Simulation summary

Compound	Symmetry	System	Theory	Remark	Result
MgTlBiCl6	P312	-2.4% biaxial strain in the (11-20) plane	PET-OMat-S (machine-learned potential)	-	energy difference ΔE with respect to the unstrained lattice 2.460 meV per atom; mean in-plane stress (negative in compression) -0.510 GPa
GaAl3BP5	R3m	-	DFT-PBEsol	-	average volume per atom 19 Å³/atom
BaRuAs	P4/nmm	-	DFT-PBEsol	-	density of states within about 0.2 eV of the Fermi energy 0.737 states/eV per atom; Voigt–Reuss–Hill shear modulus 20.00 GPa; modulus of elasticity (Hill average) 49.25 GPa; elastic constant C11 107.0 GPa; elastic constant C12 24.75 GPa; elastic constant C13 12.85 GPa
half-Heusler TiPtSn	F-43m	-	PET-OMAD-S (machine-learned potential)	-	bulk elastic modulus 143 GPa
tetragonal Mg2TiCu	I4/mmm	-	r²SCAN+SOC	-	E_f 0.0 eV/atom
Mg2CdZnSe3S	Amm2	-	r²SCAN+D3(BJ)-ATM	-	reciprocal of the direction-averaged inverse hole effective mass 0.440 m₀
tetragonal Rb2Li2OBr2	I4/mmm	-	DFT-HSE06	-	calculated minimum direct band gap 3.366 eV
orthorhombic HfGeO4 (hafnium germanate)	Cmmm	-	evGW0@r²SCAN	-	calculated energy band gap 3.9 eV
Sr2LaBiO6	R-3	-	SevenNet-l3i5 (machine-learned potential)	-	Voigt–Reuss–Hill shear modulus 46.55 GPa; modulus of elasticity (Hill average) 120.2 GPa; elastic constant C11 181.6 GPa; elastic constant C12 81.76 GPa; elastic constant C13 53.79 GPa; elastic constant C33 138.5 GPa
tetragonal ordered Cd0.5Hg0.5Se	I-42d	-	PET-OMAD-S (machine-learned potential)	without LO-TO splitting	top zone-centre optical mode 187 cm-1
triclinic ZnSc2SeTe3	P1	-	DFT-PBEsol	-	static dielectric constant ε0 12
tetragonal LiAg4Cl5	I4/m	-	DFT-r2SCAN	-	E_f -0.9 eV/atom